Simulation summary

| crystal | space group | case | theory | result |
|---|---|---|---|---|
| Hf4ZrSe10 | C2/m | sheet, 2 layers | DFT (LDA) | EA 5.38 eV |
| RbK₂SbBr₆ | R3, No. 146 | neutral missing antimony atom (v_Sb), 40-atom cell | AM05 | net μ_spin per cell 2.998 μB; highest spin moment of any atom 0.349 μB |
| TaFePt₂ | I4/mmm, No. 139 | (100) facet, 7.7 Å film | DFT-PBEsol | work function Φ 4.88 eV |
| NaNb₃O₈ (sodium triniobate) | Pmmn, No. 59 | substitutional zirconium impurity at the niobium site (Zr_Nb) (4-fold site), 1 in 12 | DFT-r2SCAN | net μ_spin per cell 1 μB; highest spin moment of any atom 0.396 μB |
| In₂Ga₂S₃Te | P3m1, No. 156 | substitutional bromine impurity at the sulfur site (Br_S) (site 1 of 3), 1 in 12 | MACE-MPA-0+D3(BJ) (machine-learned potential) | substitution energy -0.05 eV |
| V₅S₈ (pentavanadium octasulfide) | C2/m, No. 12 | substitutional indium impurity at the vanadium site (In_V) (site 3 of 3), 1 in 10 | DFT-r2SCAN | substitution energy 1.54 eV |
| ZrPdAg | I4mm | - | MACE-MPA-0 (machine-learned potential) | cell volume per atom 18.5 Å^3/atom |
| Zr₄AuSnC₂ | P6̄m2, No. 187 | neutral interstitial hydrogen atom (Hᵢ), 32-atom cell | DFT-PBEsol | density of states within about 0.4 eV of the Fermi energy 0.502 states/eV per atom |